Simulation summary

At the PBEsol level, a neutral Ga vacancy in wurtzite GaN (space group P63mc) (36-atom cell, N-rich) (remark: doubtful) shows a defect formation energy of 6.45 eV.
At the SevenNet-l3i5 (machine-learned potential) level, a neutral Al vacancy in Re2Al (space group I4/mmm) (27-atom cell, Al-rich) shows a defect formation energy of 3.19 eV.